[DFT-r2SCAN] Y₃Cu₂Al₉ (space group Immm): mean Bader basin volume (Y) = 16.3 Å³, mean Bader basin volume (Cu) = 21.3 Å³, mean Bader basin volume (Al) = 18.3 Å³